1. orthorhombic K2Te3 [Pnma]: r2SCAN+rVV10 ΔEf -0.86 eV/atom
2. (10-10)-oriented hexagonal BaTaS3 surface [P6_3/mmc]: DFT-r2SCAN vacuum work function 2.92 eV
3. monoclinic HoAgGa [C2/m]: r2SCAN, with independent particles k (film, λ = 193 nm) 1.99, film RI at 193 nm 1.28
4. PdVO3 [P-1], temperature: 300: Boltzmann equation in the hybrid HSE06 (remark: without scattering by spins, k-mesh untested) HSE06-BTE ⟨κl⟩ at 300 K 8.95 W/(m K), phonon thermal conductivity κph in the direction where it is lowest, from the Boltzmann equation with HSE06 at 300 K 5.68 W/(m K), ratio of maximum to minimum directional lattice thermal conductivity at 300 K from the Boltzmann transport equation with HSE06 1.98
5. monoclinic KNa2GaS3 [P2_1/c]: DFT-HSE06 theoretical VBM–CBM gap 3.97 eV
6. (100)-oriented orthorhombic Ca3ZnO surface [Imma]: DFT-r2SCAN vacuum work function 2.63 eV
7. tetragonal Ba3Lu2O6 [I4/mmm]: DFT-r2SCAN mean atomic volume 18.0 Å³ per atom
8. tetragonal Nb4NiSi [P4/mcc]: r2SCAN, from the optical spectrum ωp,intra 2.71 eV